Calculated properties

Crystal	Space group	Functional	Energy relative to the octahedral (1T) structure [meV/atom]
platinum ditelluride	No. 186	RPA@r2SCAN	12.26